a learned potential, in random cells that it relaxed and DFT didn't predicts that Cu2HgSnTe4 (I-42m) (pair: Cu Hg) has an ordering energy ΔE_ord from a machine-learned interatomic potential, in cells optimised with that potential and not with DFT of 14 meV atom⁻¹.
a learned potential, in random cells that it relaxed and DFT didn't gives Ti5TaN6 (C2/m) (pair: Ta Ti) an ordering energy ΔE_ord from a machine-learned interatomic potential, in cells optimised with that potential and not with DFT of 6 meV atom⁻¹.
a learned potential, in random cells that it relaxed and DFT didn't gives Ti3Nb2Ge3 (P6_3/mcm) (pair: Nb Ti) an ordering energy ΔE_ord from a machine-learned interatomic potential, in cells optimised with that potential and not with DFT of -9 meV atom⁻¹.
a learned potential, in random cells that it relaxed and DFT didn't gives Y3GaTe2 (C2/m) (pair: Ga Te) an ordering energy ΔE_ord from a machine-learned interatomic potential, in cells optimised with that potential and not with DFT of 25 meV atom⁻¹.
a learned potential, in random cells that it relaxed and DFT didn't predicts that Al2SiTe (I-42d) (pair: Si Te) has an ordering energy ΔE_ord from a machine-learned interatomic potential, in cells optimised with that potential and not with DFT of 79 meV atom⁻¹.
a learned potential, in random cells that it relaxed and DFT didn't predicts that Cs3BAsP (Cc) (pair: As P) has an ordering energy ΔE_ord from a machine-learned interatomic potential, in cells optimised with that potential and not with DFT of 1 meV atom⁻¹.
a learned potential, in random cells that it relaxed and DFT didn't gives MgNiIr (Imma) (pair: Ir Ni) an ordering energy ΔE_ord from a machine-learned interatomic potential, in cells optimised with that potential and not with DFT of 15 meV atom⁻¹.
a learned potential, in random cells that it relaxed and DFT didn't predicts that Nb2VB6 (P6/mmm) (pair: Nb V) has an ordering energy ΔE_ord from a machine-learned interatomic potential, in cells optimised with that potential and not with DFT of 12 meV atom⁻¹.
a learned potential, in random cells that it relaxed and DFT didn't predicts that Pd4SnSb3 (Imm2) (pair: Sb Sn) has an ordering energy ΔE_ord from a machine-learned interatomic potential, in cells optimised with that potential and not with DFT of 2 meV atom⁻¹.
a learned potential, in random cells that it relaxed and DFT didn't gives Li3ZnAl2 (I4_1/amd) (pair: Al Zn) an ordering energy ΔE_ord from a machine-learned interatomic potential, in cells optimised with that potential and not with DFT of 6 meV atom⁻¹.
a learned potential, in random cells that it relaxed and DFT didn't predicts that YPdPt4Al2 (I4/mmm) (pair: Pd Pt) has an ordering energy ΔE_ord from a machine-learned interatomic potential, in cells optimised with that potential and not with DFT of 16 meV atom⁻¹.
a learned potential, in random cells that it relaxed and DFT didn't gives Na2MgIn (F-43m) (pair: In Mg) an ordering energy ΔE_ord from a machine-learned interatomic potential, in cells optimised with that potential and not with DFT of 26 meV atom⁻¹.
a learned potential, in random cells that it relaxed and DFT didn't gives GaAlSe3 (Cc) (pair: Al Ga) an ordering energy ΔE_ord from a machine-learned interatomic potential, in cells optimised with that potential and not with DFT of -1 meV atom⁻¹.